Computed values

formula	case	functional	remark	reaction threshold energy from thermochemistry at 0 K [eV]
gas-phase dissociative electron attachment e⁻ + Cr(acac) → Cr + acac⁻	acac: acetylacetonato	PBE0-D3(BJ)//ωB97X-D3(BJ)	not checked against measurements	0.62